First-principles data

With DFT (PBEsol), we obtain for CaNiAsN (100) (P4/nmm) (5.5 Å slab) a surface energy σ of 1.20 J m-2.
Calculations on the (001) surface of Ti3Ni (Cmcm) (8.2 Å film) with DFT-LDA (remark: doubtful: it includes the strain energy of another functional's geometry) yield a surface energy σ of 2.31 J m-2.
With r²SCAN+SOC, we obtain for ZnSnPSb (010) (Cc) (4.2 Å slab) (remark: doubtful: it includes the strain energy of another functional's geometry) a surface energy σ of 0.51 J m-2.
Calculations on the (100) surface of BaRuIrAs2 (I-4m2) (6.1 Å film) with HISS (remark: doubtful: it includes the strain energy of another functional's geometry) yield a surface energy σ of 1.36 J m-2.